Simulation summary

Q: What does r²SCAN give for HfZrNi2Pd2In2 in P-4m2?
A: The heat of formation is -0.56 eV/atom.

Q: What does r²SCAN give for SnMgY2 in P4/mmm, no. 123?
A: The DOS(E_F) is 0.56 per eV per atom.

Q: What does r²SCAN give for InRbO in Cmcm, no. 63?
A: The minimum indium–oxygen bond distance d_min is 2.19 Å and the minimum rubidium–oxygen bond distance d_min is 2.86 Å.

Task: estimate the r²SCAN result for Pt4MgCa2Si3 in P-4m2, no. 115.
Answer: DOS(E_F) 0.49 per eV per atom

Q: What does r²SCAN give for K2PbB2O6 in R-3m, no. 166?
A: The electron effective mass for density of states calculations is 0.41 m_0, the effective density of states in the conduction band at 300 K is 6.6e+18 per cm³, the energy of the next conduction band above the lowest one is 4.36 eV, the hole effective mass is 1.7 m_0, the m_h* (DOS) is 2.6 m_0 and the effective density of states in the valence band at 300 K is 1.1e+20 per cm³.

Q: What does r²SCAN give for Ga3CoTi4 in Pmm2, no. 25?
A: The average Bader charge of Ti is 1.18 e, the average Bader charge of Co is -1.31 e and the average Bader charge of Ga is -1.14 e.

Task: estimate the r²SCAN result for AuRhNiHf in Pmmm, no. 47.
Answer: PDOS(E_F) of hafnium 5d orbitals per eV per atom of Hf 0.11, PDOS(E_F) of nickel 3d orbitals per eV per atom of Ni 0.16, PDOS(E_F) of rhodium 4d orbitals per eV per atom of Rh 0.032 and PDOS(E_F) of gold 5d orbitals per eV per atom of Au 0.026

Task: estimate the r²SCAN result for Mo3ZrB2C2 in Amm2, no. 38.
Answer: K_0 290 GPa

Q: What does r2SCAN+rVV10 give for Cs4SeF2 in Cmcm, no. 63?
A: The V_zz(Se) is -6.40 ×10²¹ V/m², the Se quadrupolar asymmetry parameter η_Q is 0.00, the V_zz(F) is -0.70 ×10²¹ V/m² and the F quadrupolar asymmetry parameter η_Q is 0.96.

Q: What does r2SCAN+rVV10 give for CdK4As2 in R-3m, no. 166?
A: The m_e* in the ab plane is 0.29 m_0 and the effective electron mass in the c direction is 0.22 m_0.

Q: What does r²SCAN give for Rh5Mg2Ge in Pbam, no. 55?
A: The average Bader volume of Mg is 4.8 Å^3, the average Bader volume of Rh is 18.1 Å^3 and the average Bader volume of Ge is 12.7 Å^3.

Task: estimate the r²SCAN result for HfNiIrAl in F-43m.
Answer: real permittivity ε′ at 633 nm 6.1 and ε″(633 nm) 14